First-principles data

## Sr<sub>2</sub>SnGeO<sub>6</sub> (I4/m, #87)
r2SCAN results
net magnetization: 0.00 Bohr magnetons per atom

## 6R-PbI<sub>2</sub> (R-3m, #166)
rev-vdW-DF2 results
computed band gap: 2.16 eV
experiment: PbI2 (P-3m1): band gap = 2.32 eV (298 K, direct)

## Cu<sub>2</sub>ZnBr<sub>2</sub>Cl<sub>2</sub> (Fmm2, #42)
HSE06 results
computed band gap: 3.05 eV

## CrB-type ScSi
r2SCAN results
net magnetization: 0.00 Bohr magnetons per atom

## S3Br2 (P2/c)
HSE06 results
computed band gap: 2.20 eV

## CaC2-type BaC<sub>2</sub>
HSE06 results
volume per atom: 23.0 Å3/atom

## Y<sub>5</sub>Ga<sub>3</sub> (P6<sub>3</sub>/mcm, #193)
r2SCAN results
maximum on-site magnetic moment: 0.08 μB
μ<sub>0M</sub>: 0.05 T
abs(P(E<sub>F</sub>)): 0.0 %
FM stabilisation energy against the most favourable competing order: 16 meV per magnetic atom

## TiSnSb (Fddd, #70)
r2SCAN results
formation energy: -0.33 eV per atom

## LaBi<sub>3</sub>S<sub>6</sub> (Pmn2<sub>1</sub>, #31)
r2SCAN+rVV10 results
ε<sub>s</sub>: 48.9

## cubic LiZnSb, carriers: holes
a calculation of masses (PBEsol's bands fitted to HSE06's, with spin-orbit coupling) results
assured p-type complexity factor at the HSE06 level: 2
smallest HSE06-calculated vertical energy distance from the hole band to the next band near the VB edge: 0.00 eV

## KLiZn<sub>2</sub>Bi<sub>2</sub> (P-3m1, #164)
r2SCAN results
volume per atom: 26.9 Å3/atom

## Ti<sub>3</sub>Si (Pm-3n, #223)
LDA results
volume per atom: 14.6 Å3/atom

## HfS2 (P63mc)
HSE06 results
computed band gap: 1.94 eV
experiment: HfS2 (P-3m1): band gap = 1.96 eV (indirect)

## TlCa<sub>2</sub>AsTe<sub>4</sub> (Cm, #8)
HSE06 results
computed direct band gap: 1.17 eV
computed band gap with SOC: 0.85 eV

## HgZnBO<sub>3</sub> (Cm, #8)
HSE06 results
computed band gap: 3.73 eV

## Li<sub>2</sub>BeSi (R-3m, #166)
r2SCAN results
formation energy: -0.17 eV per atom

## RbBaLaTi<sub>3</sub>O<sub>9</sub> (Cm, #8)
PBEsol results
density ρ: 5.84 g cm⁻³

## MgP (Fm-3m, #225)
r2SCAN results
energy width ΔE of the transparent range above the lowest plasmon resonance: 0.00 eV
width of the photon-energy interval showing hyperbolic behaviour: 0.00 eV
CIELAB chroma C*<sub>ab</sub>: 37
L*: 89
color coordinate a*: -7
b* (yellowness/blueness): 36

## Si2IBr (P3m1)
r2SCAN+D4 results
formation energy: -0.32 eV per atom

## KLiBe<sub>2</sub>F<sub>6</sub> (I-42d, #122)
r2SCAN+rVV10 results
remark: without LO-TO splitting
ω<sub>max</sub>(Γ): 1010 cm⁻¹

## MgCu<sub>2</sub>Al (Fm-3m, #225)
r2SCAN, from the optical spectrum results
Drude plasma frequency: 7.77 eV

## BiSn<sub>3</sub>Se<sub>4</sub>Br (Cm, #8)
r2SCAN+rVV10 results
remark: without LO-TO splitting
ω<sub>max</sub>(Γ): 167 cm⁻¹

## CsSbAsF7 (P-1)
r2SCAN results
volume per atom: 19.4 Å3/atom

## Ni3Sn-type LaAl3 (P63/mmc)
PBEsol results
ω<sub>ln</sub>: 21.0 meV
λ⟨ω²⟩: 178 meV²